Simulation summary

Compound	System	Method	Remark	Boron partial atomic charge (IAO scheme, ground state) [e]
h-BN on monolayer WSe2	B atom (bonded to 3 N at 1.44 Å; 1.8 Å into the h-BN from the interface) in a stack	HSE06 on HSE06+D3(BJ) geometries	one small model of the interface	0.45